Simulation summary

HSE06 hybrid DFT run on α-quartz GeO2 [P3121], Mg on Ge's site, charge +1, spin 3/2, about C2 symmetry, nucleus: Ge with 4 O at 1.72 to 1.82 Å, 1.82 Å from the atom with the most spin, mean of 2 alike (remark: a lower, rearranged state exists; the ground state is unsure; the isotropic part lacks core polarization) finished: ⁷³Ge principal hyperfine coupling constant of smallest magnitude = 4.70 MHz, ⁷³Ge A-tensor principal component (second largest in magnitude) = 4.93 MHz, germanium-73 hyperfine interaction along the principal axis of strongest coupling = 5.21 MHz
HSE06 hybrid DFT run on sapphire (Al2O3), Si incorporated on the Al sublattice neighboring Ge incorporated on the Al sublattice, charge +1, spin 1/2, about C1 symmetry, nucleus: Ge with 5 O at 1.87 to 2.14 Å, part of the defect and with the most spin (remark: this charge is never the stable one; the isotropic part lacks core polarization) finished: ⁷³Ge principal hyperfine coupling constant of smallest magnitude = -1571 MHz, ⁷³Ge A-tensor principal component (second largest in magnitude) = -1571 MHz, germanium-73 hyperfine interaction along the principal axis of strongest coupling = -1580 MHz
HSE06 hybrid DFT run on Ge-I, Y at a substitutional site, at the measured lattice, charge 0, spin 1/2, about C3v symmetry, nucleus: Ge with 4 Ge at 2.46 to 2.52 Å, 2.52 Å from the atom with the most spin, mean of 3 alike (remark: this charge is never the stable one; probably depends on the cell's size; sensitive to the k-mesh; the isotropic part lacks core polarization) finished: ⁷³Ge principal hyperfine coupling constant of smallest magnitude = -9.16 MHz, ⁷³Ge A-tensor principal component (second largest in magnitude) = -9.78 MHz, germanium-73 hyperfine interaction along the principal axis of strongest coupling = -14.4 MHz
HSE06 hybrid DFT run on zinc-blende Si0.5Ge0.5, vanadium interstitial, an ordered alloy, charge +1, spin 2, about Td symmetry, nucleus: Ge with 4 Si at 2.38 to 2.40 Å, 4.89 Å from the atom with the most spin, mean of 4 alike (remark: the ground state is unsure; a mean over unlike nuclei or directions; the isotropic part lacks core polarization) finished: ⁷³Ge principal hyperfine coupling constant of smallest magnitude = -3.05 MHz, ⁷³Ge A-tensor principal component (second largest in magnitude) = -3.05 MHz, germanium-73 hyperfine interaction along the principal axis of strongest coupling = -3.37 MHz